DFT results

We ran r2SCAN+rVV10 on rev-vdW-DF2 geometries on an ordered monolayer of the silanetriol C10H7F17O3Si (O-H* + R-Si(OH)3 → O-Si(OH)2R* + H2O, R = 1H,1H,2H,2H-perfluorodecyl) on OH-terminated α-quartz SiO₂(0001) with 9.7 geminal OH groups per nm² (3.25 molecules/nm², 2 per cell) (remark: this kind of calculation missed its lab check; such changes were mostly too negative; the silanes aren't cross-linked) and found that its coating-induced vacuum level shift without band bending is 1.41 eV.

We ran scalar-relativistic Hartree-Fock on a free pair of neutral iodine and tantalum atoms (lowest-energy spin-unrestricted solution found) (remark: unlike r2SCAN's) and found that its number of unpaired electrons (nα − nβ) at r = 0.45 Å is 2, its number of unpaired electrons (nα − nβ) at r = 1.3 Å is 4, its number of unpaired electrons (nα − nβ) at r = 1.4 Å is 4, its number of unpaired electrons (nα − nβ) at r = 1.5 Å is 4, its number of unpaired electrons (nα − nβ) at r = 1.6 Å is 4 and its number of unpaired electrons (nα − nβ) at r = 1.8 Å is 4.